DFT results

According to PBEsol at r²SCAN's lattice, the F_C–P_C complex in 4H-carborundum (4H polytype, charge +1, C1 symmetry) has a length of the defect's F-Si bond of 1.725 angstrom.
At the PBE0-D3(BJ)//ωB97X-D3(BJ) level, gaseous WOCl2 (remark: the singlet is spin-contaminated, so the true gap may be twice this; strong spin-orbit coupling is left out) shows a singlet–triplet splitting E(S) − E(T) of 16.4 kJ/mol.